Ga5AlAs5Sb [Pm], neutral Ga vacancy (site 4 of 5), 24-atom cell, from the pure elements by PBEsol (remark: doubtful) → defect formation energy 2.02 eV
Zn₂Cd₂Se₃Te [Pm], neutral Li interstitial defect, 32-atom cell, from the pure elements by MACE-MPA-0 (machine-learned potential) → defect formation energy -0.68 eV
CoNi2Cu [P4/mmm], neutral Co vacancy, 32-atom cell, from the pure elements by SOGGA (remark: doubtful: it includes the strain energy of another functional's geometry) → defect formation energy 2.26 eV
BaCrNiAs2 [I-4m2], neutral Cr-on-Ni antisite, 25-atom cell, from the pure elements by PET-OMat-S (machine-learned potential) → defect formation energy 0.79 eV